DFT results

gas-phase dissociation LaH(OEt)2⁻ → La(OEt)2⁻ + H by ωB97M-V//ωB97X-D3(BJ) (remark: not checked against measurements) → dissociation energy at 0 K 2.69 eV
amorphous In-Ga-Zn oxide (In:Ga:Zn = 4:2:3), hydroxyl's H at interstitial H (charge +1) by r²SCAN (remark: such values missed their lab check, which had only other elements; a learned potential made the glass; some sites aren't minima in HSE06; some sites include a lasting rearrangement of the glass) → size of the quadrupole coupling C_Q of ²H (mean over 24 sites) 0.229 MHz, size of the quadrupole coupling C_Q of ²H (lowest of 24 sites) 0.135 MHz, size of the quadrupole coupling C_Q of ²H (highest of 24 sites) 0.300 MHz, scatter (1σ) of the size of the quadrupole coupling C_Q of ²H (over 24 sites) 0.048 MHz, size of the quadrupole coupling C_Q of ²H (mean over the 4 sites where its O is bonded to 3 In) 0.254 MHz
amorphous Ga-Zn-O with Ga:Zn = 1:5, O atom (bonded to 4 Zn; 3.13 Å from the defect) at interstitial H (charge -1; as a hydroxyl; nearest metals Zn at 2.3 Å, Zn at 2.4 Å, Zn at 2.5 Å, Ga at 2.5 Å and Zn at 2.7 Å) by LAK on r2SCAN geometries (remark: such values missed their lab check; a learned potential made the glass; metals trap two of the electrons, and in HSE06 such forms are almost never as stable as charge +1; includes a lasting rearrangement of the glass) → quadrupole coupling C_Q of ¹⁷O -1.09 MHz
rutile TiO2 (space group P42/mnm), Mo on Ti's site, charge 0, spin 1, about C2h symmetry, nucleus: Ti with 6 O at 1.93 to 1.98 Å, 3.58 Å from the atom with the most spin, mean of 2 alike by HSE06 → net spin on the atom (in its Voronoi cell) 0.024 electrons, net s spin on the atom (in its PAW sphere) 0.001 electrons, net p spin on the atom (in its PAW sphere) 0.001 electrons, net d spin on the atom (in its PAW sphere) 0.024 electrons
vacancy-compensated Sc-doped Pca2₁ Hf0.75Zr0.25O2, Sc on 6.25% of cation sites and vacancies on 1.56% of O sites, stress-free, single Hf23Zr7Sc2O63 special quasirandom structure, lowest-barrier path found without constraints for polarization reversal in 32 formula units by r2SCAN+rVV10 → volume per cation site (at the transition state) 33.04 Å³, theoretical band gap (at the transition state) 3.94 eV
antipolar o-Hf0.5Zr0.5O2 (Pbca), coherent with the (011) plane of the polar phase at -3% biaxial strain, in its own most stable orientation, one SQS supercell (Hf16Zr16O64) by r²SCAN (remark: not checked against measurements) → theoretical band gap 4.53 eV
magnesium oxide MgO, Na incorporated on the Mg sublattice complexed with H in an interstitial position, charge -1, spin 1/2, about C3v symmetry, nucleus: Mg with 6 O at 2.05 to 2.11 Å, 3.55 Å from the atom with the most spin, mean of 3 alike by PBEsol on HSE06 geometries (remark: this charge is never the stable one) → quadrupole coupling eQVzz/h of ²⁵Mg -2.46 MHz, net spin on the atom (in its Voronoi cell) 0.003 electrons
uncovered (0001) face of ruthenium, band of the symmetric Ru-F stretch of F bonded to three Ru (3 modes per cell) at the reacting site after the step WF4* → WF3* + F* (earlier: WF6 dissociates at its bond to F, then the fragment gives F to the face), cell covering 1.0 square nanometres by r2SCAN+rVV10 (remark: the product may have lower forms) → mean length of the stretching bonds 2.239 Å, Cartesian force constant between the bond's two atoms (along the bond) 2.4 eV/Å²
hydroxylated m-HfO2(-111) with 2.3 terminal and 2.3 bridging OH groups per nm², band of the bend of CH bonded to two C and Ru (mixed with the C-C stretch of CH bonded to two C and Ru; the 3rd highest in wavenumber of 4 such; 3 modes per cell) at the reacting site after the step O-H* + Ru(EtCp)(dmpd) → O-Ru(EtCp)* + Hdmpd (dmpd = 2,4-dimethylpentadienyl), cell covering 1.3 square nanometres by r2SCAN+rVV10 (remark: such values missed their lab check in r2SCAN+rVV10; the product may have lower forms) → harmonic wavenumber of the band's lowest mode 1019 cm-1, harmonic wavenumber of the band's highest mode 1068 cm-1
the reaction HCHO* → CH2* + O* on Rh(111) precovered with 1.9 (EtCp) per nm², 1.57 nm² cell by RPBE//rev-vdW-DF2 (remark: not checked against measurements) → reaction energy (each species adsorbed separately) -0.73 eV
hexacoordinate site on the (100) face of ScF3, reaction Sc(CO)2* + 3 F* → Sc vacancy + ScF3(CO)2(g) at a top Sc atom (originally bonded to 6 F), simulation cell with a 1.62 nm² cross-section parallel to the surface by RPBE//r2SCAN+rVV10 (remark: not checked against measurements; a state may be metastable; includes a rearrangement of the surface; the vacancy's form may be peculiar to r2SCAN+rVV10) → desorption energy of the etch product 1.31 eV
monoclinic ZrO2 (space group P21/c, #14), Ag incorporated on the Zr sublattice, total spin moment of 1 μB in the +2 charge state and 0 μB in the +1 charge state, with a metastable structure in the +1 charge state by HSE06 (remark: the same atoms are lower as another defect) → mass-weighted displacement ΔQ between the charge states (+2/+1) 2.36 amu^½ Å, largest displacement of an atom between the charge states (+2/+1) 0.13 Å
Sn_5 on single-layer MoSe2, most stable isomer lying flat on the surface by r2SCAN+rVV10 → shortest Sn-Sn distance within the cluster 2.87 Å, shortest distance to a surface Se atom 2.91 Å, net Bader charge on the cluster 0.49 e, net Hirshfeld spin moment on the cluster 0.0 μB, adhesion energy against the free cluster frozen in this shape (positive if bound) 1.27 eV
β-Si3N4, vanadium incorporated on the Si sublattice, charge -2, spin 3/2, about Cs symmetry, nucleus: V with 4 N at 1.98 to 2.00 Å, part of the defect and with the most spin by PBEsol on HSE06 geometries (remark: not checked against measurements) → quadrupole coupling eQVzz/h of ⁵¹V 8.91 MHz
bare (10-10) surface of AlN, ordered monolayer of the amine C8H19N (R-NH2 → RNH2*, R = octyl), grafting density 4.32 molecules/nm², 2 per simulation cell by r2SCAN+rVV10 on rev-vdW-DF2 geometries (remark: not checked against measurements; protons moved, so the layer isn't quite the equation's product) → reaction energy per molecule (from the uncoated surface and the gas, negative if favourable) -3.17 eV
amorphous In-Ga-Zn-O (In:Ga:Zn = 1:2:1), O atom (bonded to 1 In and 2 Ga at 1.84 to 2.18 Å), pristine, quenched model 5 by r²SCAN (remark: such values missed their lab check; a learned potential made the glass) → quadrupole coupling C_Q of ¹⁷O 5.72 MHz, field-gradient asymmetry η 0.73
SiH3N(CH3)2 adsorbed on Si-terminated tetragonal MoSi2(112) precovered with 8.1 CO per nm², 1.24 nm² cell by rev-vdW-DF2 (remark: this method missed its lab check on clean surfaces; the surface itself rearranges; the layer rearranges into a lower form than its reference; the layer has a lower arrangement that the search missed; may include a further rebuilding of the surface; it binds differently on the clean surface) → change in adsorption energy from the clean surface (positive if weaker) 0.88 eV
clean wurtzite ZnO(10-10) slab, ordered monolayer of the carboxylic acid C7HF5O2 (R-COOH → RCOO* + H*, R = pentafluorophenyl, H* on a surface anion), grafting density 2.98 molecules/nm², 1 per simulation cell by rev-vdW-DF2 → mean number of bonds to the surface 2 per molecule, mean bond length from the molecule's O to the surface's Zn 2.02 Å
HF* → F* + H* step on Al-terminated Al3Ta(110) carrying a preadsorbed fluorine density of 17.2 per nm², 1.4 nm² of surface per periodic cell by harmonic transition-state theory on rev-vdW-DF2 (remark: this method missed its lab check on clean surfaces' barriers; the layer has a lower arrangement that the search missed; the surface itself rearranges; counts from the reactant's rearranged layer; the top may be too high, as its layer is in a higher form than the reactant's; may include a further rebuilding of the surface; the layer is metastable) → log10 of the reaction probability per collision from the gas (300 °C, if the layer doesn't block it) -8.4
amorphous In-Ga-O with In:Ga = 1:2, O atom (bonded to 3 Ga; 3.55 Å from the defect) at interstitial H (charge -1; as a hydroxyl; nearest metals Ga at 2.4 Å, In at 2.7 Å, Ga at 2.8 Å, Ga at 3.1 Å and Ga at 3.2 Å) by LAK on r2SCAN geometries (remark: such values missed their lab check; a learned potential made the glass; metals trap two of the electrons, and in HSE06 such forms are almost never as stable as charge +1; includes a lasting rearrangement of the glass) → quadrupole coupling C_Q of ¹⁷O 6.08 MHz
sapphire (Al2O3), Y incorporated on the Al sublattice complexed with the O vacancy, charge +1, spin 1/2, about C1 symmetry, nucleus: O with 4 Al at 1.91 to 1.98 Å, 4.24 Å from the atom with the most spin by HSE06 → net p spin on the atom (in its PAW sphere) 0.018 electrons
*Ti(CH3)Cl3 → *TiCl3 + *CH3 on the Al-terminated (110) facet of Al3Ti by harmonic transition-state theory on RPBE//rev-vdW-DF2 (remark: the program warned about an electronic state) → log10 of the forward rate constant in s⁻¹ (200 °C) 8.7, log10 of the forward rate constant in s⁻¹ (300 °C) 9.6, log10 of the forward rate constant in s⁻¹ (400 °C) 10.3, log10 of the backward rate constant in s⁻¹ (300 °C, per site at unit coverages) 8.7, log10 of the reaction probability per collision from the gas (300 °C) -1.6
reactant complex of the gas-phase ligand exchange MoO2(acac)2 + Zn(C2H5)2 → MoO2(C2H5)(acac) + Zn(C2H5)(acac), singlet; acac: acetylacetonate by PW6B95-D3(BJ)//ωB97X-D3(BJ) (remark: not checked against measurements) → enthalpy at 298 K relative to the separated reactants -56.2 kJ/mol
ordered Hf0.5Zr0.5O2 (space group Pc, #7), Ta incorporated on the Hf sublattice complexed with the O vacancy, polar orthorhombic phase, Hf and Zr in alternate (001) planes, charge -2, spin 1/2, on the O site with 1 Hf and 2 Zr at a mean 2.11 Å, about C1 symmetry, nucleus: Zr with 6 O at 2.16 to 2.46 Å and 1 Ta at 2.83 Å, 2.83 Å from the atom with the most spin by r2SCAN on HSE06 geometries (remark: not checked against measurements) → quadrupole coupling eQVzz/h of ⁹¹Zr -47.3 MHz
InAlP2 (space group P-4m2) in which Sn replaces 6.25% of the Al atoms (6.8×10²⁰ cm⁻³), ordered alloy, neutral dopants in a periodic supercell, undoped r2SCAN lattice parameters, without SOC by TASK on r2SCAN geometries (remark: not checked against measurements; other states lie between the host-like edges; the band edge that is followed isn't the host's outermost in this method) → theoretical change in the band gap on doping (between the host-like band edges) -0.011 eV
amorphous LaAlO3 network, one Ne atom, site of lowest insertion energy in one supercell, nearest atom of the unperturbed glass 2.43 Å from its center, tightest contact Ne–O 2.57 Å by r2SCAN on r2SCAN+rVV10 geometries (remark: not checked against measurements; a learned potential made the glass) → solution energy (from the free gas, negative if bound) 0.48 eV
Ni-Al compound Ni2Al3 (space group P-3m1, #164), P in an interstitial position, most stable configuration, P on the site of a displaced Al atom, 6 Ni and 4 Al neighboring P, host Al left off lattice positions by r²SCAN → vibrational energy ħω of P in the fixed host (lowest of three modes) 24 meV, vibrational energy ħω of P in the fixed host (middle of three modes) 39 meV, vibrational energy ħω of P in the fixed host (highest of three modes) 39 meV
amorphous In-Ga-O with In:Ga = 1:5, Ga atom (bonded to 4 O; 3.59 Å from the defect) at an O vacancy holding one H (charge +1; as H on metal; the missing O was bonded to 1 In and 2 Ga; nearest metals Ga at 1.7 Å, In at 2.2 Å, Ga at 2.8 Å, Ga at 3.0 Å and Ga at 3.3 Å) by LAK on r2SCAN geometries (remark: such values missed their lab check; a learned potential made the glass; includes a lasting rearrangement of the glass) → quadrupole coupling C_Q of ⁷¹Ga -9.6 MHz
amorphous In-Ga-Zn-O (In:Ga:Zn = 1:4:1), O atom (neighbours Ga at 1.83 Å (which has 4 O), Ga at 1.92 Å (5 O), In at 2.12 Å (6 O); 3.65 Å from the defect) at an O vacancy (charge 0; the missing O was bonded to 1 In and 2 Ga; nearest metals In at 1.2 Å, Ga at 1.6 Å, Ga at 3.2 Å, Ga at 3.3 Å and Ga at 3.4 Å) by r2SCAN with half a core hole (remark: such values missed their lab check; a learned potential made the glass; includes a lasting rearrangement of the glass) → shift of the onset of the O K-edge absorption (relative to the same atom without the defect) -0.47 eV, shift of the centroid of the O K-edge absorption (relative to the same atom without the defect) -0.03 eV
bare CoSi2(111), ending in a Si-Co-Si trilayer, F atom (bonded to C; F-C 1.34 Å; one of 2 alike) of intact adsorbed hexafluorobutadiene, coverage 0.91 per nm² by r2SCAN ΔSCF on r2SCAN+rVV10 geometries (remark: not checked against measurements; at best metastable, as a reacted form is lower) → core-level F 1s binding-energy shift (relative to F bonded to C in gaseous C4F6, F-C 1.35 Å, after adding the adsorbate-free surface's work function) -2.00 eV, initial-state part of the F 1s shift (relative to F bonded to C in gaseous C4F6, F-C 1.35 Å, after adding the adsorbate-free surface's work function) 0.15 eV, final-state (screening) part of the F 1s shift (relative to F bonded to C in gaseous C4F6, F-C 1.35 Å, after adding the adsorbate-free surface's work function) -2.15 eV
amorphous In-Zn-O with In:Zn = 2:1, O atom (bonded to 3 In and 1 Zn; 3.25 Å from the defect) at an O vacancy holding one H (charge +1; as H on metal; the missing O was bonded to 3 In; nearest metals In at 2.0 Å, In at 2.3 Å, In at 3.4 Å, In at 3.6 Å and In at 3.8 Å) by HSE06 on r2SCAN geometries (remark: such values missed their lab check; a learned potential made the glass) → quadrupole coupling C_Q of ¹⁷O 3.52 MHz
Co_1 on Nb(100) by transition-state theory on PBEsol with r2SCAN+rVV10's prefactor (remark: the same calculation in r2SCAN+rVV10 missed its lab check on barriers) → rate per path of hopping in the easiest direction (25 °C) 5.9e-05 s⁻¹, rate per path of hopping in the easiest direction (100 °C) 0.13 s⁻¹, rate per path of hopping in the easiest direction (250 °C) 910 s⁻¹, rate per path of hopping in the easiest direction (400 °C) 120000 s⁻¹